{"compound": "H interstitial in amorphous Ga-Zn-O (Ga:Zn = 5:1)", "system": "mean over sites", "method": "DD-PBE0 + transition-state theory with r²SCAN prefactors", "remark": "a learned potential made the glass; not checked against measurements", "log10 hopping rate [s⁻¹], metal-bound H to OH, lowest-E_a hop, charge state -1, 250 °C": 0.9}
{"compound": "oxygen vacancy in amorphous indium–gallium–zinc oxide (In:Ga:Zn atomic ratio 2:3:1)", "system": "mean over sites", "method": "r²SCAN + transition-state theory", "remark": "a learned potential made the glass; not checked against measurements", "base-10 logarithm of the transition-state-theory rate (per second) for the lowest-barrier vacancy hop, q = +2, 100 °C": 3.8}